According to DFT (r2SCAN), LaSc3Ag4 (P4/mmm, #123) has an EFG tensor eigenvalue Vzz for La of -1.76 ×10²¹ V/m², a η of the EFG at La of 0.00, a La quadrupolar coupling magnitude of 8.76 MHz, a highest La NQR frequency of 1.88 MHz, an EFG tensor eigenvalue Vzz for Ag of 4.19 ×10²¹ V/m² and a η of the EFG at Ag of 0.30.